DFT results

With r²SCAN, we obtain for a Ga atom (bonded to 4 O; 3.35 Å from the defect) at interstitial H (charge +1; as a hydroxyl; nearest metals In at 2.4 Å, In at 2.6 Å, Ga at 2.9 Å, Ga at 3.0 Å and Zn at 3.2 Å) in low-density amorphous InGaZnO4 (5.24 g/cm³) (remark: not checked against measurements; a learned potential made the glass; without the cell's charged background, about 0.2 eV higher per unit of positive charge; with the core hole its sign may differ) a Ga 1s BE shift (initial state only) vs. mean Ga BE of the defect-free film of -0.48 eV and an initial-state Ga 1s core-level shift (CLS) from the same atom's binding energy in the pristine structure of 0.15 eV.